DFT results

Mg2 Pb4 S5 Se1 (P3m1); PBE; formation enthalpy: -0.68 eV per atom
Cr1 Ga4 Hf1 (Pmmm); PBE; density of states within about 0.2 eV of the Fermi energy: 0.402 states/eV per atom; spin polarisation of the electronic states near the Fermi level: 17.00 %; largest atomic spin magnetic moment: 3.028 μB
rhombohedral barium titanium oxide; AM05; theoretical minimum vertical band gap: 2.785 eV; vs observed: BaTiO3 (tetragonal, P4mm): smallest direct gap = 3.05 eV (single crystal, 298 K, from k^2 extrapolation, optical absorption edge)
Al1 N5 Sc4 (R-3m), +2% isotropic strain within the (0001) plane; LDA; energy difference ΔE with respect to the unstrained lattice: 13.23 meV atom⁻¹; average in-plane stress (σxx + σyy)/2 (tensile > 0): 9.934 GPa
Nb1 O8 Ti1 V2 (Cmm2), -2% uniaxial deformation along [001]; PBEsol; lattice parameter a: 6.538 Å; b-axis lattice constant: 6.599 Å; c-axis lattice parameter: 5.731 Å; ρ_calc: 4.978 g/cm³; mean distance to the closest neighbouring atom: 1.913 Å; minimum first-shell distance around Ti: 1.930 Å
PtGa2 (I4/mcm); PBE (remark: doubtful); c-axis lattice parameter: 5.413 Å
C5 Si3 Ti2 (R3m), +1.6% uniaxial deformation along [1-100]; r2SCAN; atomic volume: 11.5 Å^3/atom
Mo1 N2 W1 (P3m1), +2% isotropic strain within the (0001) plane; r2SCAN; lattice parameter a: 2.905 Å; c-axis lattice parameter: 22.75 Å; ρ_calc: 12.30 g/cm³; mean distance to the closest neighbouring atom: 2.174 Å; minimum first-shell distance around N: 2.140 Å; maximum first-shell bond length around nitrogen: 2.269 Å